Within LAK on r2SCAN geometries, a Ga atom (bonded to 4 O; 2.52 Å from the defect) at interstitial H (charge -1; as a hydroxyl; nearest metals Ga at 2.3 Å, Ga at 2.5 Å, Zn at 2.8 Å, In at 2.9 Å and In at 3.0 Å) in amorphous InGaZnO4 (remark: such values missed their lab check; a learned potential made the glass; it may ionize in a larger cell; metals trap two of the electrons, and in HSE06 such forms are almost never as stable as charge +1; includes a lasting rearrangement of the glass) is found to have a gallium-71 quadrupolar coupling C_Q of 14.3 MHz.